First-principles data

PET-OMat-S (machine-learned potential) predicts that WMo2 (001) (space group Fmmm, #69) (6.7 Å film) has a specific surface energy of 2.83 J/m^2.
Experiment gives Ta (Im-3m) a mean surface energy of 2.5 J/m² (at the melting point). revPBE gives the (001) surface of Ta (space group Pm-3n) (3.3 Å film) (remark: doubtful: it includes the strain energy of another functional's geometry) a specific surface energy of 2.65 J/m^2.
DFT-LDA gives a (10-10)-oriented surface of niobium gallium carbide (Nb2GaC) (space group P6_3/mmc, #194) (8.0 Å film) a specific surface energy of 3.14 J/m^2.
GGA-PBE predicts that a (10-10)-oriented surface of rubidium graphite (RbC8) (space group P6/mmm, #191) (12.9 Å film) has a specific surface energy of 2.37 J/m^2.
GGA-PBE predicts that hcp hafnium metal (10-10) (space group P6_3/mmc, #194) (8.3 Å film) has a specific surface energy of 1.85 J/m^2.
GGA-PBE gives RbLaO2 (11-20) (space group R-3m, #166) (7.5 Å film) a specific surface energy of 0.65 J/m^2.
rev-vdW-DF2 predicts that rock-salt yttrium monoantimonide (110) (space group Fm-3m, #225) (13.0 Å film) (remark: doubtful: it includes the strain energy of another functional's geometry) has a specific surface energy of 1.23 J/m^2.
GGA-PBEsol gives the (110) surface of rock-salt InN (space group Fm-3m) (8.2 Å film) a specific surface energy of 1.71 J/m^2.
MACE-MPA-0 (machine-learned potential) predicts that TiIrSi2 (010) (space group Pmc2_1, #26) (14.0 Å film) has a specific surface energy of 1.57 J/m^2.
GGA-PBEsol predicts that wolframite-type scandium orthoniobate (001) (10.1 Å film) has a specific surface energy of 1.30 J/m^2.
PET-OMAD-S (machine-learned potential) predicts that Ti2AgCu (110) (space group P4mm, #99) (4.5 Å film) has a specific surface energy of 1.78 J/m^2.
GGA-PBEsol predicts that the (11-20) surface of HfSi (space group P63/mmc) (13.1 Å film) (remark: doubtful: it includes the strain energy of another functional's geometry) has a specific surface energy of 1.82 J/m^2.
GGA-PBEsol predicts that a (001)-oriented surface of dicobalt phosphide (Co2P) (space group Pnma, #62) (6.5 Å film) has a specific surface energy of 2.32 J/m^2.
GGA-PBE predicts that a (100)-oriented surface of titanium orthosilicate (TiSiO4) (space group Cmmm, #65) (6.3 Å film) has a specific surface energy of 0.35 J/m^2.
PBE+D3 gives a (010)-oriented surface of lithium zinc orthogermanate (Li2ZnGeO4) (space group C2/m, #12) (7.3 Å film) (remark: doubtful: it includes the strain energy of another functional's geometry) a specific surface energy of 1.70 J/m^2.
GGA-PBEsol gives cristobalite-like germanium(IV) selenide (110) (space group I-42d, #122) (8.1 Å film) a specific surface energy of 0.53 J/m^2.
GGA-PBEsol predicts that half-Heusler MgCuBi (110) (9.0 Å film) has a specific surface energy of 0.71 J/m^2.
GGA-PBE gives β-YDS (110) (16.3 Å film) a specific surface energy of 0.91 J/m^2.
DFT-LDA gives the (110) surface of CoNiGeSi (space group Pmm2) (8.9 Å film) (remark: doubtful: it includes the strain energy of another functional's geometry) a specific surface energy of 1.41 J/m^2.
RPBE predicts that AuCuSn2 (11-20) (space group P-3m1, #164) (4.2 Å film) (remark: doubtful: it includes the strain energy of another functional's geometry) has a specific surface energy of 0.66 J/m^2.
GGA-PBE gives D022 vanadium trialuminide (100) (9.4 Å film) a specific surface energy of 1.90 J/m^2.
GGA-PBEsol predicts that the (11-20) surface of CdHgSe2 (space group P3m1) (6.5 Å film) has a specific surface energy of 0.25 J/m^2.
As measured, VC (Fm-3m) has a mean surface energy of 1.35 J/m². WC predicts that the (001) surface of rock-salt VC (space group Fm-3m) (16.5 Å film) (remark: doubtful: it includes the strain energy of another functional's geometry) has a specific surface energy of 1.48 J/m^2.
GGA-PBE predicts that TiAl3-type TaGa3 (100) (7.7 Å film) has a specific surface energy of 1.42 J/m^2.